{"formula": "amorphous As31Ge12Sb9Se48", "xc": "r2SCAN with HSE06's shift", "remark": "a learned potential made the glass; this method failed a lab check: Tauc gap, between like materials", "calculated Tauc optical gap [eV]": 1.319}